DFT results

Ca₂CdAs₂ (calcium cadmium arsenide) in Cmc2₁ | r2SCAN+rVV10 | ρ: 4.54 g/cm^3 | decomposition energy ΔEd (compound minus competing phases): -51 meV atom⁻¹ | atomisation energy per atom: 3.50 eV per atom